First-principles data

Compound & Case & Method & Remark & Result \\
\hline
bare (111) face of copper & triisobutylaluminium adsorbed on a full inhibitor layer of aniline (bound by aniline → C6H6N* + ½ H2; 5.4 per nm²), less one molecule per cell,, 1.48 nm² cell & r2SCAN+rVV10 & - & smallest separation between an Al atom of the molecule and an H atom of an inhibitor 2.66 angstrom; elevation of the precursor's Al above the highest non-hydrogen atom of the undisturbed layer 3.3 angstrom; Bader charge of the adsorbate -0.01 e \\
amorphous HfO2 with 6.7 OH per nm² & reaction O-[C3H9Si]* + HfCp(OMe)3 → O-Hf(C5H5)(OMe)2* + [C3H9Si]OMe (HfCp(OMe)3 = (cyclopentadienyl)trimethoxohafnium) at a full inhibitor layer of (dimethylamino)trimethylsilane (bound by SiMe3(NMe2) + H* → SiC3H9* + C2H7N; 2.5 per nm²), less one molecule per cell,, 1.19 nm² cell, gas at 10 Pa & transition-state theory on HSE06-D3(BJ)//r2SCAN+rVV10 & not checked against measurements; from a constrained structure, not a true saddle; one patch of a glass that a learned potential made; with estimated vibrations & log10(k/s⁻¹) from the adsorbed state at 250 °C -0.7 \\
a-SiO2 (F coverage: 4.1 nm⁻²) & reaction MoOCl4 → MoOCl3* + Cl*, 1.45 nm² cell & r2SCAN+rVV10 & one patch of a glass that a learned potential made; the slab has a lower form & partial charge of the reacting Si atom at the transition state from Bader analysis 3.25 e; partial charge of the reacting O atom at the transition state from Bader analysis -1.46 e; partial charge of the reacting Mo atom at the transition state from Bader analysis 2.42 e; partial charge of the reacting Cl atom at the transition state from Bader analysis -0.61 e \\
bare (0001) face of cobalt & bis(ethylcyclopentadienyl)ruthenium adsorbed on a full inhibitor layer of butylphosphonic acid (bound by BuPO3H2 → PC4H10O3* + ½ H2; 5.4 per nm²), less one molecule per cell,, 1.47 nm² cell, gas at 10 Pa & transition-state theory on r2SCAN+rVV10 & not checked against measurements; with estimated vibrations & log10(θ) at adsorption-desorption equilibrium for the intact molecule, 250 °C, reactions ignored -9.4 \\
bare (110) face of tungsten & reaction C4H11OSi* → CH3* + C3H8OSi* at a full inhibitor layer of methoxytrimethylsilane (bound by SiMe3(OMe) → SiC4H11O* + ½ H2; 2.7 per nm²), 1.48 nm² cell & transition-state theory on r2SCAN+rVV10 & this method missed its lab check on layers' densities and losses; other bonds change too; some of the layer's molecules broke further as it was packed; the products may lie far above their lowest places; with estimated vibrations & log₁₀ of the net reaction rate per surface site (s⁻¹) at 150 °C, side reactions ignored 0.7; log₁₀ of the net reaction rate per surface site (s⁻¹) at 250 °C, side reactions ignored 3.0; log₁₀ of the net reaction rate per surface site (s⁻¹) at 350 °C, side reactions ignored 4.7; log₁₀ of the net reaction rate per surface site (s⁻¹) at 450 °C, side reactions ignored 5.8 \\
a-InGaZnO4 with a surface OH coverage of 6.9 per nm² & reaction MoF6 → MoF5* + F* (with one of the surface's O pulled off it and onto the Mo), 1.16 nm² cell, gas at 10 Pa & transition-state theory on rev-vdW-DF2//r2SCAN+rVV10 & this method missed its lab check on sticking probabilities; a lower, reacted state exists; an approximate top, which may be no true saddle; one patch of a glass that a learned potential made; other bonds change too; the saddle covers only part of the step; the saddle may be that of another motion; the slab has a lower form; with estimated vibrations & log kb (base 10, backward reaction, s⁻¹) at 250 °C 10.4 \\
AlN(0001), with NH2 on three in four of the top Al atoms and NH3 on the rest, carrying the product of N-H* + Ru(acac)2(CO)2 → N-Ru(acac)(CO)2* + Hacac & reaction Ru(acac)(CO)2* + H2 → RuH(CO)2* + Hacac, 1.00 nm² cell & optB88-vdW//r2SCAN+rVV10 & not checked against measurements; the polar slab has an unscreened field; the precursor's own reaction is doubtful & final-state energy with products adsorbed, relative to reactants at infinite separation -0.44 eV; ΔE, separated reactants → separated products 0.54 eV; energy of desorption of the volatile product 0.98 eV \\
clean TiN(100) & reaction [C6H5N]H* + AlHMe2 → [C6H5N]AlHMe* + CH4 (AlHMe2 = hydridodimethylaluminium) at a full inhibitor layer of aniline (bound by aniline → C6H6N* + ½ H2; 4.5 per nm²), 1.78 nm² cell & r2SCAN+rVV10 & not checked against measurements & final-state energy with products adsorbed, relative to reactants at infinite separation -1.27 eV; ΔE, separated reactants → separated products -1.37 eV \\
Mo(110), with half a layer of O in threefold hollows (2×1) & reaction C4H9S* → C4H8 + S* + H* at a full inhibitor layer of butanethiol (bound by BuSH → C4H9S* + ½ H2; 5.0 per nm²), 1.82 nm² cell & transition-state theory on optB88-vdW//r2SCAN+rVV10 & r2SCAN+rVV10 missed its lab check on layers' densities and losses; the loss may only thin the layer; with estimated vibrations & log₁₀ of the net reaction rate per surface site (s⁻¹) at 150 °C, side reactions ignored -2.0; log₁₀ of the net reaction rate per surface site (s⁻¹) at 250 °C, side reactions ignored 0.8; log₁₀ of the net reaction rate per surface site (s⁻¹) at 350 °C, side reactions ignored 2.8; log₁₀ of the net reaction rate per surface site (s⁻¹) at 450 °C, side reactions ignored 4.2 \\
amorphous WO3 with 4.1 OH per nm² (a model of tungsten's native oxide), carrying the product of O-H* + RuCp2 → O-Ru(C5H5)* + CpH & reaction Ru(C5H5)* + H2 → RuH* + CpH, 1.46 nm² cell, gas at 10 Pa & transition-state theory on r2SCAN+rVV10 & not checked against measurements; one patch of a glass that a learned potential made; the precursor's own reaction is doubtful; with estimated vibrations & log10 k in s⁻¹ for the product desorption step at 250 °C -13.8; log₁₀ of the forward reaction rate per surface site (s⁻¹) at 250 °C, back reaction ignored -7.8 \\
bare (111) face of iridium & reaction C4H9S* → C4H8 + SH* at a full inhibitor layer of butanethiol (bound by BuSH → C4H9S* + ½ H2; 5.7 per nm²), 1.59 nm² cell & transition-state theory on optB88-vdW//r2SCAN+rVV10 & r2SCAN+rVV10 missed its lab check on layers' densities and losses; a structure isn't fully relaxed; the loss may only thin the layer; with estimated vibrations & log₁₀ of the net reaction rate per surface site (s⁻¹) at 150 °C, side reactions ignored -4.5; log₁₀ of the net reaction rate per surface site (s⁻¹) at 250 °C, side reactions ignored -1.1; log₁₀ of the net reaction rate per surface site (s⁻¹) at 350 °C, side reactions ignored 1.2; log₁₀ of the net reaction rate per surface site (s⁻¹) at 450 °C, side reactions ignored 2.8 \\
NH2- and H-passivated Si(100)-(2×1) with one of each on every dimer and the NH2 groups lined up on a single side of the row & reaction N-H* + HfCl4 → N-HfCl3* + HCl, 1.18 nm² cell & optB88-vdW//r2SCAN+rVV10 & not checked against measurements & ΔE, separated reactants → separated products 0.38 eV \\
hydroxylated rutile SnO2(110) (4.7 terminal and 4.7 bridging OH per nm²) & reaction O-H* + Ru(EtCp)2 → O-Ru(EtCp)* + EtCpH (Ru(EtCp)2 = bis(ethylcyclopentadienyl)ruthenium) at a full inhibitor layer of (dimethylamino)trimethylsilane (bound by SiMe3(NMe2) + H* → SiC3H9* + C2H7N; 2.3 per nm²), 1.29 nm² cell, gas at 10 Pa & transition-state theory on HSE06-D3(BJ)//r2SCAN+rVV10 & not checked against measurements; from a constrained structure, not a true saddle; its electronic state is in doubt; sensitive to the slab's thickness; with estimated vibrations & Arrhenius activation energy for reaction from the adsorbed state (250 °C) 6.44 eV; log10(k/s⁻¹) from the adsorbed state at 250 °C -47.7; log10 of the reactive uptake coefficient at 250 °C -61.6 \\
disordered-RuO2-terminated Ru(0001), 3.8 OH per nm² (a model of ruthenium's native oxide), versus amorphous SiO2, 4.1 OH per nm² & initial uptake of pentakis(dimethylamido)tantalum with no inhibitor, precursor at 10 Pa & transition-state theory on optB88-vdW//r2SCAN+rVV10 (no better than guessing on published processes) & r2SCAN+rVV10 missed its lab check on sticking probabilities; first steps on ideal surfaces, not a film's selectivity; one patch of a glass that a learned potential made; the slab has a lower form; this approach missed its lab check on selectivity; uptake on oxidised Ru may be too high & log10 of the uptake rate ratio, surface-oxidized Ru versus SiO2, 150 °C 0.0; log10 of the uptake rate ratio, surface-oxidized Ru versus SiO2, 250 °C 0.0; log10 of the uptake rate ratio, surface-oxidized Ru versus SiO2, 350 °C 0.0 \\
hydroxylated m-ZrO2(-111) with 4.5 bridging OH/nm² & reaction Zr(NMe2)4 → Zr(NMe2)3* + NMe2* (Zr(NMe2)4 = tetrakis(dimethylamido)zirconium) at a full inhibitor layer of butanethiol (bound by BuSH + OH* → C4H9S* + H2O; 3.0 per nm²), less one molecule per cell,, 1.33 nm² cell, gas at 10 Pa & transition-state theory on r2SCAN+rVV10 & not checked against measurements; a lower path may exist; from a constrained structure, not a true saddle; in the adsorbed product the ligand only bridges to the surface; the product can fall back, so it assumes a further step that takes 1 s; the rate leaves out the wait in a deeper state, so may be far too fast; the top may be a constrained point on the way into the layer; the top of the way in, as none of the reaction's own was located; with estimated vibrations & log₁₀ of the net reaction rate per surface site (s⁻¹) at 150 °C, side reactions ignored 0.5; log₁₀ of the net reaction rate per surface site (s⁻¹) at 250 °C, side reactions ignored -2.7; log₁₀ of the net reaction rate per surface site (s⁻¹) at 350 °C, side reactions ignored -5.7 \\
hydroxylated hexagonal La2O3(0001), with 10.0 OH per nm² & reaction [C4H9S]* + HfCl4 → Cl* + [C4H9S]HfCl3 at a full inhibitor layer of butanethiol (bound by BuSH + OH* → C4H9S* + H2O; 5.8 per nm²), 1.20 nm² cell & ωB97M-V//r2SCAN+rVV10 & not checked against measurements; other bonds change too; the slab has a lower form; the surface has many forms, and lower ones may exist & final-state energy with products adsorbed, relative to reactants at infinite separation 1.62 eV; ΔE, separated reactants → separated products 0.25 eV \\